Computed values

| Formula | Symmetry | Case | Theory | Result | experimental value |
|---|---|---|---|---|---|
| tetragonal iron digermanide (FeGe2) | I4/mcm | +4.5% shear deformation between [110] and [001] | DFT (LDA) | N(E) within ~0.2 eV of EF 0.598 states/eV per atom; spin polarization near EF -35.35 %; maximum site-projected spin moment 1.039 Bohr magnetons | unstrained FeGe2 (I4/mcm): ordered moment = 1 μB (for Fe, 4.2 K, approximate) |
| Co6Ag2FeNi | Amm2 | - | EAM (force field) | G_VRH 44.85 GPa; Young's modulus E in the Hill approximation 122.4 GPa; Hill-averaged Poisson ratio 0.364; longitudinal sound velocity vl (polycrystalline) 4.806 km/s; transverse acoustic velocity vT in polycrystalline form 2.220 km/s; θD from the mean sound velocity 321.0 K | - |